{"compound": "CuNbI₆", "space_group": "No. 1", "method": "DFT-HSE06", "theoretical minimum direct energy gap [eV]": 0.99}
{"compound": "CaAg₂ZrF₈", "space_group": "No. 82", "method": "DFT-HSE06", "theoretical minimum direct energy gap [eV]": 4.38}